Simulation summary

zirconium diselenide (space group Pbca) by r²SCAN → ρ 5.943 g/cc, average nearest-neighbor distance 2.661 Å, unit-cell parameter a 6.491 Å, lattice parameter b 12.69 Å, c lattice constant 6.760 Å, mean first-shell distance at the Se site 2.764 Å [experiment: ZrSe2 (hexagonal, P-3m1): density = 5.48 g/cm³]